DFT results

compound; space group; functional; result
CuBe₅; F4̄3m, #216; RPA@r²SCAN; energy of formation -0.05 eV per atom
NbTiY₂Ge₂; P4̄m2, #115; HISS; volume 21.0 Å³ per atom